According to DFT-HSE06, missing O atom near the interface of amorphous HfO<sub>2</sub> with amorphous SiO<sub>2</sub> (1.5 Å into the amorphous SiO2 from interface 1) (remark: one site in one model; a metastable level; this method missed its lab check) has a +2/+1 trap level above the valence band edge of amorphous HfO<sub>2</sub> of 3.89 eV and a +1/0 trap level above the valence band edge of amorphous HfO<sub>2</sub> of 2.96 eV.